First-principles data

- monoclinic HfO2 [P21/c], Si on Hf's site next to a vacancy of O: r²SCAN metastable transition level above valence band (+2/+1) 3.46 eV, metastable transition level above valence band (+1/0) 3.03 eV, metastable transition level above valence band (-2/-3) 4.50 eV